With r²SCAN+U, we obtain for K1 Mo2 O12 P3 [No. 19] a mean atomic volume of 13.9 Å3/atom.
Calculations on ThO [Fm-3m] with r2SCAN yield a mean atomic volume of 16.4 Å3/atom.